zircon (ZrSiO₄), point defect Hᵢ, charge 0, spin 1/2, about C1 symmetry, nucleus: O with 1 H at 0.99 Å, 1 Si at 1.69 Å and 2 Zr at 2.32 to 2.46 Å, 2.32 Å from the atom with the most spin
functional: PBEsol on HSE06 geometries
remark: this charge is never the stable one
isotropic ¹⁷O hyperfine constant A_iso: 3.27 MHz
anisotropic ¹⁷O hyperfine coupling constant b (A∥ = a + 2b): -0.98 MHz
e²qQ/h for ¹⁷O: -5.32 MHz
Voronoi atomic spin population ρ: 0.022 electrons

Ge(100)-(2×1), with one OH and one H on each dimer, and every OH on the same side of the row, etch step (*Ge)2(*GeH)Ge(OH) + HF(g) + HF(g) → (*Ge)(*GeH)GeF(OH) + *GeH + HF(g) (HF breaking the Ge-Ge back bond, with a second HF as the proton's relay), at the Ge that starts bonded to O at 1.80, Ge at 2.44, Ge at 2.45 and Ge at 2.52 Å, whose 2.44 Å bond breaks, 1.28 nm² cell
functional: RPBE//r2SCAN+rVV10
remark: r2SCAN+rVV10 missed its lab check on barriers; the relay never takes the proton
activation energy from the adsorbed state: 2.01 eV
barrier height relative to the separated reactants: 1.06 eV
reverse barrier from the adsorbed products: 0.96 eV

InGaZnO₄ quenched into the amorphous state at 270 K ps⁻¹, Zn atom (bonded to 5 O; 2.52 Å from the defect) at two interstitial H from a split H2 (charge 0; as one H on metal and a hydroxyl; the metals nearest to either H are Zn at 1.7 Å, In at 2.1 Å, Zn at 2.5 Å, Zn at 2.5 Å and In at 2.7 Å)
functional: HSE06 on r2SCAN geometries
remark: such values missed their lab check; a learned potential made the glass
⁶⁷Zn quadrupolar coupling constant C_Q: 23.0 MHz

AlP (F-43m) with 6.25% of the P atoms replaced by S (1.5×10²¹ cm⁻³), periodic dopants in charge state q = 0, undoped lattice parameters from r2SCAN, w/o SOC
functional: DFT-r2SCAN
remark: the same calculation in HSE06 missed its lab check
calculated bandgap shift upon doping, measured between the host-like band edges: 0.047 eV

single Rh-for-Si substitution 5.0 Å under the mixed Ni–Si termination of NiSi(010), lattice constants ordered b < a < c
functional: rev-vdW-DF2
remark: this method missed its lab check on pure metals
energy to replace one silicon atom with rhodium using the elemental solids as reservoirs: 1.92 eV

reaction SiH₂Cl₂* → SiHCl₂* + H* on Si-terminated IrSi(011) (axes b < a < c) precovered with 8.9 Cl per nm², cell cross-section 1.57 nm^2
functional: harmonic transition-state theory on RPBE//rev-vdW-DF2
decadic logarithm of the reactive sticking coefficient at 300 °C in the absence of blocking by the layer: -24.4

the reaction Al(Me-amd)(CH3)* → Al(Me-amd)* + CH3* on Al-terminated Ni2Al3(10-11), Me-amd: N,N'-dimethylacetamidinate
functional: rev-vdW-DF2
remark: this method missed its lab check; the saddle has no imaginary mode on a rigid slab
forward barrier Ea,fwd, referenced to the adsorbed reactant: 1.40 eV

Cl loss from SiHCl₃* to give SiHCl₂* and Cl* on the Si-terminated (111) facet of C54-type TiSi₂ already carrying 8.8 Si adatoms per nm², cell cross-section 1.36 nm^2
functional: optB88-vdW//rev-vdW-DF2
remark: the same calculation in rev-vdW-DF2 missed its lab check on clean surfaces' barriers; it binds differently on the clean surface
transition-state energy relative to that on the clean surface, both referenced to the gas phase: 0.21 eV